compound	case	theory	remark	Ru 3d5/2 binding energy (referenced to the Fermi level, calibrated to one measured line) [eV]	ΔBE(Ru 3d5/2) vs. the substrate peak [eV]
uncovered (0001) face of ruthenium	surface Ru atom (bonded to 9 Ru, and to Ti and I of the adsorbate; level with the adsorbate-free surface's top heavy atom; one of 3 alike) beside reacted TiI4 (split into I3Ti (on Ru) and I (on Ru)), coverage 0.99 per nm²	PBEsol ΔSCF on r²SCAN+rVV10 geometries	its lab check passed, but had no case like this; other products may be lower	279.71	-0.28